Computed values

The (V(O) + V(O)) complex in monoclinic ZrO2 (charge +1, spin 1/2, on the O site with 4 Zr at a mean 2.21 Å and the O site with 3 Zr at a mean 2.09 Å, about C1 symmetry, nucleus: Zr with 6 O at 2.03 to 2.26 Å, with the most spin) was studied in DD-PBE0 on HSE06 geometries (remark: hardly checked against measurements for such a metal; much of the isotropic part may be the PAW potential's error; the isotropic part is numerically unsure by about 3 MHz; the orbital term is left out, and may be large; the isotropic part lacks core polarization), where its ⁹¹Zr isotropic hyperfine coupling constant equals -66.5 MHz. Within r²SCAN on HSE06 geometries, a vacancy of Si in ZrSiO4 (space group I41/amd) (charge -3, spin 1/2, about Cs symmetry, nucleus: Zr with 8 O at 1.91 to 2.37 Å, 4.52 Å from the atom with the most spin) (remark: this charge is never the stable one; the isotropic part is numerically unsure by about 3 MHz; the isotropic part lacks core polarization; in a test radical the isotropic part was over 25% off the all-electron value) is found to have a ⁹¹Zr isotropic hyperfine coupling constant of -4.32 MHz. Within PBEsol on HSE06 geometries, V(Hf) in ordered Hf0.5Zr0.5O2 (space group #7) (polar orthorhombic phase, Hf and Zr in alternate (001) planes, charge -1, spin 1/2, about C1 symmetry, nucleus: Zr with 7 O at 2.02 to 2.42 Å, 2.42 Å from the atom with the most spin) (remark: the state is in doubt; the isotropic part is numerically unsure by about 3 MHz; the isotropic part lacks core polarization) is found to have a ⁹¹Zr isotropic hyperfine coupling constant of 2.14 MHz. Zr(Al) in alpha-Al2O3 (space group #167) (charge 0, spin 1/2, about C1 symmetry, nucleus: Zr with 6 O at 1.99 to 2.19 Å, part of the defect and with the most spin) was studied in PBEsol on HSE06 geometries (remark: hardly checked against measurements for such a metal; much of the isotropic part may be the PAW potential's error; the isotropic part is numerically unsure by about 3 MHz; the orbital term is left out, and may be large; the isotropic part lacks core polarization), where its ⁹¹Zr isotropic hyperfine coupling constant equals 97.7 MHz. Zr(i) in diamond cubic Si (charge +2, spin 1, about C3v symmetry, nucleus: Zr with 10 Si at 2.52 to 2.85 Å, part of the defect and with the most spin) was studied in PBEsol on HSE06 geometries (remark: hardly checked against measurements for such a metal; much of the isotropic part may be the PAW potential's error; the isotropic part is numerically unsure by about 3 MHz; the orbital term is left out, and may be large; the isotropic part lacks core polarization), where its ⁹¹Zr isotropic hyperfine coupling constant equals 15.1 MHz. Zr on Si's site next to a vacancy of Si in alpha-quartz SiO2 (space group P3221) (charge -1, spin 1/2, about C1 symmetry, nucleus: Zr with 6 O at 1.96 to 2.42 Å, part of the defect, 2.42 Å from the atom with the most spin) was studied in DD-PBE0 on HSE06 geometries (remark: the isotropic part is numerically unsure by about 3 MHz; the isotropic part lacks core polarization), where its ⁹¹Zr isotropic hyperfine coupling constant equals 4.22 MHz.